{"compound": "HgI2", "space_group": "Cmc21", "method": "r²SCAN+D4", "net magnetic moment μ [μ_B/atom]": 0.00}
{"compound": "tetragonal ThNdGeP", "space_group": "I41md", "method": "r2SCAN", "remark": "4f moments left out", "net magnetic moment μ [μ_B/atom]": 0.00}
{"compound": "La2ReO5", "space_group": "I4/m", "method": "r2SCAN", "density ρ [g/cm³]": 7.49, "energy relative to the most stable decomposition products [meV atom⁻¹]": -48, "cohesion energy [eV per atom]": 6.77}
{"compound": "cubic Be2PtZr", "space_group": "Fm-3m", "method": "r2SCAN", "formation energy [eV per atom]": -0.58}
{"compound": "cubic Al4ScY", "space_group": "F-43m", "method": "PBEsol", "density ρ [g/cm³]": 3.55, "electronic density of states at the Fermi level N(EF) [per eV per atom]": 0.65}
{"compound": "monoclinic MoVCr2O8", "space_group": "Cm", "method": "r²SCANh", "calculated direct gap Eg^dir [eV]": 1.42, "density ρ [g/cm³]": 5.10}
{"compound": "orthorhombic TlAu3Rb2", "space_group": "Pmma", "method": "PBE", "density ρ [g/cm³]": 8.57, "energy relative to the most stable decomposition products [meV atom⁻¹]": -24, "cohesion energy [eV per atom]": 2.40, "electronic density of states at the Fermi level N(EF) [per eV per atom]": 0.11}
{"compound": "hexagonal AlPt5Lu3", "space_group": "P-62m", "system": "non-spin-polarized", "method": "PBE", "V/N [Å³ per atom]": 18.7}